Interstitial Cl in MgZnSe2 [P-4m2] (an ordered alloy, in the growth that favours it most, with chemical potentials relative to the elements of -1.9 eV for Cl) was studied in r2SCAN+rVV10 with HSE06 band edges (remark: a lower state may be missing; not checked against measurements), where its formation energy at the VBM for charge state +2 equals 1.17 eV and its formation energy at the VBM for charge state -1 equals 4.08 eV.

Within r2SCAN with HSE06 band edges, interstitial Au (Auᵢ) in tetragonal InAlP₂ [P4̄m2] (optimal growth conditions for doping, Au at -0.06 eV on a chemical-potential scale where the pure element is 0) (remark: a lower state may be missing; not checked against measurements) is found to have a formation energy at the VBM for charge state +2 of 1.45 eV, a formation energy at the VBM for charge state +1 of 1.14 eV and a formation energy at the VBM for charge state -1 of 4.49 eV.